Computed values

1. cesium sodium tungsten oxide (CsNaWO4) in I-4: r2SCAN meta-GGA volume per atom 22.5 Å³/atom
2. Ac in Fm-3m: r2SCAN meta-GGA volume per atom 46.2 Å³/atom